Computed values

1. Ta2Co3Si (No. 194): DFT (PBEsol) K_0 268 GPa
2. Ni3Cu4 (R3m): PET-OMat-S (machine-learned potential) lowest q = 0 optical phonon frequency ν_opt (minus sign if imaginary) 53.55 cm-1
3. Mo6SnGa (No. 123): PET-MAD-S 1.6 (machine-learned potential) elastic stiffness coefficient c44 82.54 GPa, Voigt-Reuss-Hill Poisson ratio ν_VRH 0.362, longitudinal wave velocity of the polycrystalline aggregate 5.288 km s⁻¹, v_t (polycrystal) 2.461 km s⁻¹, θ_D from elastic constants 327.8 K
4. Sc5MnPd4 (P4/mmm), spins alternating (110) planes: PBEsol+SOC (remark: doubtful) maximum local spin moment 0.769 μB, total energy relative to the ferromagnetically initialized calculation 79.40 meV per Mn atom